Calculated properties

AgTiF₆ (space group No. 2) was studied in mBEEF, where its net spin moment equals 0.1 Bohr magnetons per atom.
Within HSE, AlPt₂Ti (space group No. 225) (same cell size and shape as TiCu₂Al) is found to have a lowest optical-branch frequency at the BZ center (negative for an imaginary mode) of -57.54 1/cm.